PET-OMat-S (machine-learned potential) predicts that Zn3AuMg2 (space group R-3m) has a bulk modulus of 74 GPa.
PBEsol gives PtTiBa2O6 (space group Fm-3m) a bulk modulus of 182 GPa.
LDA gives Sn3Te5Se (space group R3) a bulk modulus of 54 GPa.
MACE-MPA-0 (machine-learned potential) predicts that Zn2Ir2LaB (space group P4/mmm) has a bulk modulus of 143 GPa.
PET-OMat-S+D3(BJ) (machine-learned potential) gives CaBaPBr (space group R3m) a bulk modulus of 33 GPa.
HSE06 predicts that Ca2FeO3 (space group Immm) (remark: doubtful) has a bulk modulus of 117 GPa.
MACE-MPA-0 (machine-learned potential) predicts that TaScP2 (space group R-3m) has a bulk modulus of 121 GPa.
PET-OMAD-S (machine-learned potential) gives ordered AlZr0.5Ti0.5 (space group P4mm) a bulk modulus of 98 GPa.
PET-OMAD-S (machine-learned potential) predicts that ordered Ca0.25Ba0.75 (space group Fm-3m) has a bulk modulus of 10 GPa.
MACE-MPA-0 (machine-learned potential) predicts that In3Sc2YSe6 (space group C2/m) has a bulk modulus of 34 GPa.
r2SCAN gives HgMg2Ge (space group Fm-3m) a bulk modulus of 61 GPa.
PBEsol gives CuScAl4O8 (space group R3m) a bulk modulus of 187 GPa.
PET-OMAD-S (machine-learned potential) gives Cs2BaMg2S4 (space group C2/m) a bulk modulus of 21 GPa.
r2SCAN gives Sn2Sc6C (space group Fm-3m) a bulk modulus of 81 GPa.
PET-OMAD-S (machine-learned potential) predicts that Ta2TiBaO8 (space group P-3m1) has a bulk modulus of 69 GPa.
MACE-MPA-0 (machine-learned potential) predicts that Al6Zn2Rh (space group P-62m) has a bulk modulus of 87 GPa.
PBEsol gives NbPdS2 (space group P-6m2) a bulk modulus of 126 GPa.
PET-OMat-S (machine-learned potential) predicts that ordered C2Si0.5Ge2.5 (space group Cm) has a bulk modulus of 124 GPa.
HSE06 gives Y5In (space group P4/mmm) a bulk modulus of 43 GPa.
MACE-MPA-0 (machine-learned potential) gives TiSc2C2 (space group C2/c) a bulk modulus of 119 GPa.
SevenNet-0 (machine-learned potential) gives Bi2CaS4 (space group C2/m) a bulk modulus of 21 GPa.
PET-OMat-S (machine-learned potential) predicts that ordered ZnS0.25Se0.5Te0.25 (space group I-4) has a bulk modulus of 54 GPa.
PET-MAD-S 1.6 (machine-learned potential) gives AlCu2Sr (space group R-3m) a bulk modulus of 53 GPa.
PBEsol predicts that BiAgOSe (space group P4/nmm) has a bulk modulus of 84 GPa.
SevenNet-l3i5 (machine-learned potential) gives SnCaS2 (space group P4/mmm) a bulk modulus of 48 GPa.
PBEsol predicts that CaSrNI (space group P-6m2) has a bulk modulus of 51 GPa.
PBEsol predicts that ZrSbSe (space group Immm) has a bulk modulus of 88 GPa.
LDA gives Sn3Si2Ge (space group Imm2) a bulk modulus of 63 GPa.
optPBE-vdW gives ordered Mg0.5Cd0.5Se0.25Te0.75 (space group Fmm2) a bulk modulus of 37 GPa.
LDA gives Sn3Co2 (space group P-3m1) a bulk modulus of 124 GPa.
PBEsol gives GaRhIrTi (space group I-4m2) a bulk modulus of 238 GPa.
HISS predicts that ZnBeB (space group F-43m) has a bulk modulus of 137 GPa.